compound & space group & functional & incompressibility [GPa] \\
\hline
HfTa2P & Cmcm & r2SCAN meta-GGA & 198 \\
WZnAl2 & I-4m2 & r2SCAN meta-GGA & 161 \\
Tb4C2N & R-3m & r2SCAN meta-GGA & 69 \\
AuAlTe2 & I-42d & r2SCAN+rVV10 & 59 \\
Li2Cu3 & P-1 & DFT (PBEsol) & 75 \\
Nb5W4 & I4/mmm & r2SCAN meta-GGA & 229 \\
Mg2ZnTe3 & Imm2 & r2SCAN+rVV10 & 42 \\
K2MnO4 & Pnma & r2SCAN+U & 31 \\
Tm4ZrN5 & C2/m & r2SCAN meta-GGA & 204 \\
LiTi3O6 & Cm & r2SCAN meta-GGA & 184 \\
In3Te2 & R-3m & r2SCAN+rVV10 & 37 \\
AgMg2GaS4 & Pmn21 & r2SCAN meta-GGA & 63 \\
Mg3In2S6 & R3 & r2SCAN+rVV10 & 39 \\
PbSiO4 & P3121 & r2SCAN meta-GGA & 25 \\
Ba12Ir2Au5 & C2/m & r2SCAN meta-GGA & 21 \\
HoRh2Ge2 & I4/mmm & r2SCAN meta-GGA & 149 \\